First-principles data

single-layer α-In2Se3-structured In2SSe2 with atomic planes S/In/Se/In/Se from the bottom up (the polar form is the one with its fourfold metal below, in a form with sixfold metals and the middle anion off-centre, on the polar form's lattice) was studied in r2SCAN+rVV10 (remark: not checked against measurements), where its energy relative to the polar form equals -27.74 meV per 5-atom cell.
Within r2SCAN+rVV10, a monolayer of Al2SSe2 adopting the α-In2Se3 structure, layer sequence Se–Al–S–Al–Se from top to bottom (in a form with both metals fourfold, on its own relaxed lattice) (remark: not checked against measurements) is found to have an energy relative to the polar form of 195.65 meV per 5-atom cell.
an In2Te3 monolayer in the α-In2Se3 structural family (in a form with sixfold metals and the middle anion off-centre, on the polar form's lattice) was studied in r2SCAN+rVV10 (remark: not checked against measurements), where its energy relative to the polar form equals 51.25 meV per 5-atom cell.
an α-In2Se3-type monolayer of Ga2S2Se (S-Ga-Se-Ga-S from the bottom) (in a form with sixfold metals and the middle anion centred (AbCaB), on the polar form's lattice) was studied in DFT (LDA) (remark: not checked against measurements; the gap closes away from the polar form, so it's sensitive to the k-mesh), where its energy relative to the polar form equals 202.07 meV per 5-atom cell.
Within r2SCAN+rVV10, α-In2Se3-type monolayer In2S2Se (S-In-S-In-Se, bottom to top) (a polar AbBaC stacking with its lattice relaxed independently, compared with the polar form whose tetrahedral metal is at the bottom) (remark: not checked against measurements) is found to have an energy relative to the polar form of 5.40 meV per 5-atom cell.
Within r2SCAN+rVV10, an α-In2Se3-type monolayer of Ga2SSe2 (Se-Ga-S-Ga-Se from the bottom) (lowest form kept from a search in a 1×1 cell, on the polar form's lattice, space group Amm2) (remark: not checked against measurements; only roughly relaxed, and may have returned to the polar or another known form) is found to have an energy relative to the polar form of 10.00 meV per 5-atom cell, a magnitude of the electrostatic potential step across it of 0.00 V and a thickness between its outer atomic planes of 6.31 Å.
Within HSE06 on r2SCAN+rVV10 geometries, monolayer GaInS3 in the α-In2Se3 structure with atomic sequence S–Ga–S–In–S from bottom to top (reversed form, fourfold metal above, in the cell of the polar form with fourfold metal below) (remark: not checked against measurements) is found to have an energy relative to the polar form of 514.90 meV per 5-atom cell and an electrostatic potential step (vacuum above minus below) of 1.428 V.
Within DFT (r2SCAN), a monolayer of In2Se2Te adopting the α-In2Se3 structure, layer sequence Se–In–Te–In–Se from top to bottom (in a form with sixfold metals and the middle anion off-centre, on its own relaxed lattice) (remark: not checked against measurements) is found to have an energy relative to the polar form of -24.54 meV per 5-atom cell.
Within r2SCAN+rVV10, α-In2Se3-type GaInSSe2 monolayer, atomic planes Se/Ga/S/In/Se from bottom to top (a polar AbBaC stacking with its lattice relaxed independently, compared with the polar form whose tetrahedral metal is at the bottom) (remark: not checked against measurements) is found to have an energy relative to the polar form of 9.52 meV per 5-atom cell.
an α-In2Se3-type monolayer of Ga2Se3 (at +4% biaxial strain, in a form with both metals fourfold, on the polar form's lattice) was studied in r2SCAN+rVV10 (remark: not checked against measurements), where its energy relative to the polar form equals -43.50 meV per 5-atom cell.
Within DFT (LDA), α-In2Se3-type monolayer Al2Se2Te (Se-Al-Se-Al-Te, bottom to top) (the polar form is the one with its fourfold metal below, in a form with sixfold metals and the middle anion off-centre, on its own relaxed lattice) (remark: not checked against measurements; the gap closes away from the polar form, so it's sensitive to the k-mesh) is found to have an energy relative to the polar form of 88.71 meV per 5-atom cell.
an α-In2Se3-type monolayer of AlGaSeTe2 (Te-Al-Se-Ga-Te from the bottom) (the polar form is the one with its fourfold metal below, in a form with the polarity reversed, on its own relaxed lattice) was studied in DFT (r2SCAN) (remark: not checked against measurements; the gap closes away from the polar form, so it's sensitive to the k-mesh; the polar form is unstable), where its energy relative to the polar form equals -311.78 meV per 5-atom cell.
Within r2SCAN+rVV10, α-In2Se3-type AlGaSe2Te monolayer, atomic planes Se/Al/Te/Ga/Se from bottom to top (relative to polar (tetrahedral site at bottom), AbCaB stacking with both metal sites octahedral and the middle anion centred, own lattice) (remark: not checked against measurements; rough, as the gap is nearly or fully closed; the gap closes away from the polar form, so it's sensitive to the k-mesh; the polar form is unstable) is found to have an energy relative to the polar form of -94.99 meV per 5-atom cell.
Within r2SCAN+rVV10, α-In2Se3-type AlGaS2Se monolayer, atomic planes S/Al/Se/Ga/S from bottom to top (the polar form is the one with its fourfold metal below, lowest form kept from a search in a 1×1 cell, on the polar form's lattice, space group P3m1) (remark: not checked against measurements; only roughly relaxed, and may have returned to the polar or another known form) is found to have an energy relative to the polar form of -343.00 meV per 5-atom cell, a magnitude of the electrostatic potential step across it of 1.81 V and a thickness between its outer atomic planes of 6.01 Å.
Within r2SCAN+rVV10, α-In2Se3-type GaInSeTe2 monolayer, atomic planes Te/Ga/Se/In/Te from bottom to top (a polar AbBaC stacking with its lattice relaxed independently, compared with the polar form whose tetrahedral metal is at the bottom) (remark: not checked against measurements; the gap closes away from the polar form, so it's sensitive to the k-mesh) is found to have an energy relative to the polar form of 18.50 meV per 5-atom cell.
an Al2O3 monolayer in the α-In2Se3 structural family (in a form with sixfold metals and the middle anion off-centre, on its own relaxed lattice) was studied in DFT (r2SCAN) (remark: not checked against measurements), where its energy relative to the polar form equals -36.57 meV per 5-atom cell.